Calculated properties

r2SCAN+U predicts that orthorhombic F4 Fe1 Mg1 (010) in Cmmm (top layer F, then MgFeF2) has an occupied surface-state energy relative to the VBM of 0.64 eV and a directionally averaged tensile surface stress of -0.1 N/m.
r2SCAN predicts that orthorhombic Ba6 Ge5 N2 (011) in Pmmn (top layer Ge, then N and, on the other side, top layer Ge, then Ge and BaGe) has a mean specific surface energy of 0.71 J m-2 and a mean surface stress (fxx + fyy)/2 (tension positive) of 0.3 N/m.
PBE0 predicts that N on O's site next to interstitial H in wurtzite ZnO in P63mc (remark: N_O–H_i(+4) may not be converged; the host may rearrange around N_O(+3)) has an association energy for (N(O)-H(i))^•••• from N(O)^••• + H(i)^• (positive means attraction) of -1.03 eV.
RPA+ on r2SCAN's orbitals predicts that Ti(i) diffusion in zinc-blende AlAs (singly positive, unpaired electrons: 3) has a ΔEm for three-dimensional migration of 1.93 eV.
r2SCAN predicts that a pair of In_La and La_In antisite defects in orthorhombic LaInO3 in Pnma (charge: 0) has an antisite pair formation energy (nearby sites) of 2.12 eV.
HSE06 predicts that trigonal Cs3Bi2Br9 (10-11) (top layer a half-occupied layer of Br, then CsBr, from the bulk band edges) has an electron affinity χ of 3.44 eV.
DD-RSH-CAM gives a nitrogen atom occupying a selenium lattice site (N(Se)) in tetragonal Ag1 Al1 Se4 Si1 in I-4 (remark: further charges may be stable) an acceptor ionization energy (0/-1) of 0.58 eV and an E_CBM - E(0/-1) of 2.87 eV.
r2SCAN predicts that hexagonal Pd1 Sb1 U1 (10-12) in P63/mmc (top layer PdSb, then 2 U) has a local magnetic moment of the topmost U atoms of 2.73 Bohr magnetons.
r2SCAN with HSE06 band edges gives a nickel atom occupying a magnesium lattice site (Ni(Mg)) in karrooite (MgTi2O5) in Cmcm (remark: further charges may be stable) a zero-phonon line energy E_ZPL for capture of an electron by the defect with charge +1 of 2.72 eV, an E_rel (e⁻ capture at q = +1) of 0.75 eV, an avg. phonon energy (e⁻ capture at q = +1) of 72 meV, a lower bound to the Huang-Rhys S factor for electron capture at a centre in charge state +1 of 10.4, a classical barrier for nonradiative electron capture in the +1 charge state of 1.31 eV and an emission maximum assuming radiative electron capture by a center of charge +1 of 1.98 eV.
r2SCAN predicts that tetragonal Ba1 Co1 Ge2 Rh1 (001) in I-4m2 (top layer a half-occupied layer of Ba, then Ge) has an E_surf of 0.80 J m-2.
r2SCAN+rVV10 with HSE06 band edges gives an iodine atom occupying a tellurium lattice site (I(Te)) in cubic Be1 Cd3 Te4 in P-43m (in the growth that favours it most) a formation energy with the Fermi level at midgap of 0.53 eV.
r2SCAN with HSE06 band edges gives C on Si's site in 21R-SiC in R3m (site 3a at 0 0 0.62, in the growth that favours it most) a formation energy E_f of the defect with charge 0 for a Fermi level at the top of the valence band of 3.35 eV.
r2SCAN gives trigonal As2 La1 Pd2 Y1 (10-10) in P-3m1 (top layer PdAs, then LaY) a shift of the outer Pd atoms toward the vacuum, relative to the slab midplane of -0.20 Å and a shift of the outer As atoms toward the vacuum, relative to the slab midplane of -0.08 Å.
HSE06 predicts that the aluminum-scandium pair (Al(Hf)–Sc(Hf)) in o-HfO2 in Pca21 (remark: the host may rearrange around Al_Hf–Sc_Hf(0)) has an E(0/-2) - E_VBM of 1.56 eV and an E_CBM - E(0/-2) of 4.53 eV.
r2SCAN+rVV10 with HSE06 band edges gives a carbon atom occupying a bismuth lattice site (C(Bi)) in rhombohedral Bi3 La1 Mg3 in R-3 (in the growth that favours it most) a formation energy E_f of the defect with charge 0 for a Fermi level at the top of the valence band of 2.81 eV and a formation energy E_f of the defect with charge -1 for a Fermi level at the top of the valence band of 2.82 eV.
r2SCAN with HSE06 band edges predicts that a boron interstitial (B(i)) in cubic Sc2O3 (remark: further charges may be stable) has an unpaired-electron count n_unp at a net charge of +3 of 0.00, an unpaired-electron count n_unp at a net charge of +1 of 0.00, an unpaired-electron count n_unp at a net charge of 0 of 1 and an unpaired-electron count n_unp at a net charge of -1 of 0.00.
r2SCAN+rVV10 predicts that monoclinic Ba1 Bi1 Pd2 Sn1 (001) in P21/m (top layer Pd, then 2 Bi) has a work function Φ of 4.53 eV.
r2SCAN predicts that the (20-1) surface of BaBiBS4 in C2/m (ending in Ba over S) has a shift of the outer Ba atoms toward the vacuum, relative to the slab midplane of -0.48 Å.
r2SCAN gives monoclinic Cu2 Ge1 Hg1 S2 Se2 (110) in C2 (top layer S, then Cu) a work function Φ of 6.08 eV.
r2SCAN with HSE06 band edges predicts that a magnesium atom occupying a copper lattice site (Mg(Cu)) in tetragonal chalcocite (Cu2S) has an E(+1/0) - E_VBM of 1.72 eV and a donor ionization energy (+1/0) of 0.02 eV.
HSE06 gives the (02-27) surface of Ba3Sc4O9 in R-3 (ending in Ba (out of Ba3Sc4O7) over O, Ba2Sc4O7 (out of Ba3Sc4O7) and O, from the bulk band edges) an electron affinity χ of -0.72 eV.
r2SCAN+rVV10 with HSE06 band edges predicts that Cs vacancy in Cs2LiScCl6 in R-3m (site 6c at 0 0 0.29) (remark: further charges may be stable) has an unpaired-electron count n_unp at a net charge of 0 of 1 and an unpaired-electron count n_unp at a net charge of -1 of 0.00.
r2SCAN predicts that C14 SrMg2 (0001) in P63/mmc (top layer 3 Mg, then Sr) has a work function Φ of 3.63 eV.
r2SCAN+rVV10 predicts that TiSb3S8 in R-3m has an area-normalized exfoliation energy of 16.9 meV/Å², an E_exfol/atom of 65 meV per atom, a monolayer density of states at the Fermi level of 0.25 per eV per atom, a work function of the layer of 5.76 eV and a single-layer thickness (outermost atoms, center to center) of 3.10 Å.